Formula & Symmetry & Case & Theory & Remark & Result \\
\hline
ScIr$_{2}$Ga$_{4}$ & R$\bar{3}$m & - & rVV10 & - & density of states within about 0.2 eV of the Fermi level 0.533 states/eV per atom \\
Zn$_{2}$BiS & R$\bar{3}$m & - & DFT-PBEsol & - & density of states within about 0.2 eV of the Fermi level 0.268 states/eV per atom; mean Fermi velocity 8.735 10⁵ m/s; shear modulus (Hill average) 26.93 GPa; Young's modulus (Hill average) 71.53 GPa; elastic constant C11 113.5 GPa; elastic constant C12 51.25 GPa \\
ZrIr2Ga & I4/mmm & on the lattice of TiIr2Ga & DFT (r2SCAN) & - & density of states within about 0.2 eV of the Fermi level 0.206 states/eV per atom; mean Fermi velocity 9.145 10⁵ m/s \\
TiAlN$_{2}$ & I4$_{1}$/amd & - & DFT (LDA) & - & density of states within about 0.2 eV of the Fermi level 0.279 states/eV per atom \\
BaEu4Ca & P4/mmm & - & DFT-PBEsol & - & density of states within about 0.2 eV of the Fermi level 1.718 states/eV per atom; spin polarisation near the Fermi level 43.70 %; largest spin moment on one atom 7.331 μB \\
Zn$_{3}$Cd & Pm$\bar{3}$m & - & DFT-PBEsol & - & density of states within about 0.2 eV of the Fermi level 0.320 states/eV per atom; Drude plasma energy (mean over directions) 11.37 eV; resistivity times mean free path, ρλ (mean over directions) 6.047 10⁻¹⁶ Ω m² \\
YMg3 & P63/mmc & on the lattice of YAl3 & hybrid DFT (HSE06) & - & density of states within about 0.2 eV of the Fermi level 0.504 states/eV per atom \\
Ta$_{3}$W$_{5}$ & I$\bar{4}$m2 & - & DFT (r2SCAN) & - & density of states within about 0.2 eV of the Fermi level 0.439 states/eV per atom \\
Au$_{6}$CdAg & Cmmm & - & DFT (r2SCAN) & - & density of states within about 0.2 eV of the Fermi level 0.268 states/eV per atom \\
Ge$_{2}$STe$_{3}$ & Cm & biaxially strained by +1.6% in the (001) plane & DFT (LDA) & doubtful: a label or description may not fit the structure that was computed & density of states within about 0.2 eV of the Fermi level 0.288 states/eV per atom; energy relative to the unstrained cell 2.396 meV/atom; mean in-plane stress, positive in tension 0.837 GPa \\
PtPd2Cd & P4/mmm & - & rev-vdW-DF2 & - & density of states within about 0.2 eV of the Fermi level 0.916 states/eV per atom; mean Fermi velocity 3.617 10⁵ m/s; shear modulus (Hill average) 43.21 GPa; Young's modulus (Hill average) 119.2 GPa; elastic constant C11 202.8 GPa; elastic constant C12 130.9 GPa \\
BaZnSi & P$\bar{6}$m2 & - & r2SCAN+D3(BJ) & - & density of states within about 0.2 eV of the Fermi level 0.429 states/eV per atom; mean Fermi velocity 1.981 10⁵ m/s \\
Fe$_{2}$Si (diiron silicide) & P$\bar{3}$m1 & biaxially strained by -0.5% in the (0001) plane & HISS & - & density of states within about 0.2 eV of the Fermi level 0.198 states/eV per atom; spin polarisation near the Fermi level -12.58 %; largest spin moment on one atom 3.143 μB \\
BaCa$_{2}$Zn$_{2}$ & Cmmm & - & HSE12s & - & density of states within about 0.2 eV of the Fermi level 0.702 states/eV per atom \\
Y$_{3}$Au$_{2}$In & P4/mmm & biaxially strained by -1% in the (100) plane & hybrid DFT (HSE06) & - & density of states within about 0.2 eV of the Fermi level 0.464 states/eV per atom; energy relative to the unstrained cell 2.565 meV/atom; mean in-plane stress, positive in tension -1.557 GPa \\
TaIr & P4/mmm & +1% uniaxial strain along [100] & mBEEF & - & density of states within about 0.2 eV of the Fermi level 0.686 states/eV per atom; mean Fermi velocity 6.715 10⁵ m/s; energy relative to the unstrained cell 1.699 meV/atom; uniaxial stress, positive in tension 3.720 GPa \\
RhSn$_{2}$ & Fm$\bar{3}$m & biaxially strained by +2% in the (001) plane, cell otherwise fixed & DFT-PBEsol & - & density of states within about 0.2 eV of the Fermi level 0.411 states/eV per atom; mean Fermi velocity 8.000 10⁵ m/s; energy relative to the unstrained cell 12.46 meV/atom; mean in-plane stress, positive in tension 4.566 GPa \\
Ca$_{3}$Ag$_{2}$ & P$\bar{3}$m1 & - & WC & - & density of states within about 0.2 eV of the Fermi level 0.848 states/eV per atom \\
Mn$_{4}$GaAl & Cmmm & biaxially strained by -1.2% in the (001) plane & DFT (LDA) & - & density of states within about 0.2 eV of the Fermi level 1.002 states/eV per atom \\
Zn$_{3}$In & R$\bar{3}$m & - & hybrid DFT (HSE06) & - & density of states within about 0.2 eV of the Fermi level 0.262 states/eV per atom; mean Fermi velocity 12.58 10⁵ m/s \\
Ru$_{2}$Pt$_{3}$ & R$\bar{3}$m & biaxially strained by +0.8% in the (0001) plane & DFT (r2SCAN) & - & density of states within about 0.2 eV of the Fermi level 1.037 states/eV per atom; energy relative to the unstrained cell 3.513 meV/atom; mean in-plane stress, positive in tension 4.564 GPa \\
YAu$_{2}$Zn$_{3}$ & P6/mmm & - & SOGGA & - & density of states within about 0.2 eV of the Fermi level 0.401 states/eV per atom \\
beta-tin & I4$_{1}$/amd & under uniaxial strain of -3% in the [110] direction & DFT (r2SCAN) & - & density of states within about 0.2 eV of the Fermi level 0.438 states/eV per atom; mean Fermi velocity 13.17 10⁵ m/s; Drude plasma energy (mean over directions) 8.939 eV; resistivity times mean free path, ρλ (mean over directions) 8.880 10⁻¹⁶ Ω m²; energy relative to the unstrained cell 6.114 meV/atom; uniaxial stress, positive in tension -2.592 GPa \\
Ba$_{2}$MnO$_{2}$Cl$_{2}$ & I4/mmm & - & rVV10 & not the ground state & density of states within about 0.2 eV of the Fermi level 0.297 states/eV per atom; spin polarisation near the Fermi level -75.06 %; shear modulus (Hill average) 25.54 GPa; Young's modulus (Hill average) 66.57 GPa; elastic constant C11 85.54 GPa; elastic constant C12 58.34 GPa \\
Sr$_{2}$PtPd$_{3}$ & R$\bar{3}$m & - & DFT (LDA) & - & density of states within about 0.2 eV of the Fermi level 0.559 states/eV per atom \\
Ca$_{3}$Mn$_{2}$O$_{5}$ & Immm & - & DFT (r2SCAN) & - & density of states within about 0.2 eV of the Fermi level 0.132 states/eV per atom; spin polarisation near the Fermi level 3.88 %; largest spin moment on one atom 3.091 μB \\
La$_{2}$PtCuN & P4/mmm & - & MS-B86bl & - & density of states within about 0.2 eV of the Fermi level 0.592 states/eV per atom \\
AuO & P42/mmc & - & MS-B86bl & - & density of states within about 0.2 eV of the Fermi level 0.362 states/eV per atom; mean Fermi velocity 4.386 10⁵ m/s \\
Ti$_{3}$Cu$_{2}$ & I4/mmm & - & optPBE-vdW & - & density of states within about 0.2 eV of the Fermi level 1.112 states/eV per atom; shear modulus (Hill average) 51.48 GPa; Young's modulus (Hill average) 135.3 GPa; elastic constant C11 166.2 GPa; elastic constant C12 94.02 GPa; elastic constant C13 104.3 GPa \\
WMoRhPt & Pmmm & - & WC & - & density of states within about 0.2 eV of the Fermi level 0.699 states/eV per atom; mean Fermi velocity 4.349 10⁵ m/s \\
Mo3IrRhAl3 & P3m1 & - & r2SCAN+rVV10 & doubtful: the average over energy may be far from the value at the Fermi level itself, and can even change the other way & density of states within about 0.2 eV of the Fermi level 0.497 states/eV per atom \\
β-Nb2N & P-31m & - & rSCAN & - & density of states within about 0.2 eV of the Fermi level 0.379 states/eV per atom \\